YPdZnGa$_2$ in I$\bar{4}$m2
functional: r²SCAN
shear modulus: 34.3 GPa
Young's modulus: 92.6 GPa
Poisson ratio: 0.35
density: 7.35 g/cm³
hydrostatic bulk modulus: 102 GPa
universal anisotropy index: 0.26

ZrMn$_4$Al$_8$ in I4/mmm
functional: r²SCAN
shear modulus: 81.6 GPa
Young's modulus: 197 GPa
Poisson ratio: 0.20
density: 4.51 g/cm³
hydrostatic bulk modulus: 111 GPa
universal anisotropy index: 0.16

Cu$_3$Ga in P6$_3$/mmc
functional: r²SCAN
shear modulus: 51.6 GPa
Young's modulus: 139 GPa
Poisson ratio: 0.35
density: 8.91 g/cm³
hydrostatic bulk modulus: 150 GPa
universal anisotropy index: 0.29

BaCuTe$_2$O$_7$ in Ama2
functional: r²SCAN
shear modulus: 49.6 GPa
Young's modulus: 126 GPa
Poisson ratio: 0.27
density: 6.09 g/cm³
hydrostatic bulk modulus: 79.5 GPa
universal anisotropy index: 1.7

SrLaAgTe$_3$ in P2$_1$/m
functional: r²SCAN+rVV10
shear modulus: 18.0 GPa
Young's modulus: 46.5 GPa
Poisson ratio: 0.29
density: 5.89 g/cm³
hydrostatic bulk modulus: 36.4 GPa
universal anisotropy index: 0.81

YOS in Cmce
functional: r²SCAN
shear modulus: 54.0 GPa
Young's modulus: 139 GPa
Poisson ratio: 0.29
density: 4.57 g/cm³
hydrostatic bulk modulus: 108 GPa
universal anisotropy index: 1.0

AgAuF4 in C2/c
functional: r²SCAN+rVV10
shear modulus: 12.6 GPa
Young's modulus: 34.6 GPa
Poisson ratio: 0.37
density: 7.79 g/cm³
hydrostatic bulk modulus: 39.1 GPa
universal anisotropy index: 3.5

Hg3BeSe4 in I-42m
functional: r²SCAN+rVV10
shear modulus: 18.6 GPa
Young's modulus: 50.5 GPa
Poisson ratio: 0.36
density: 7.59 g/cm³
hydrostatic bulk modulus: 59.2 GPa
universal anisotropy index: 0.80